First-principles data

Task: estimate the vdW-DF-cx result for IrRh2Al3 (P-3m1) (remark: doubtful: it includes the strain energy of another functional's geometry).
Answer: IrAl–RhAl mixing energy (Pm-3m endmembers as reference) -4.953 meV per atom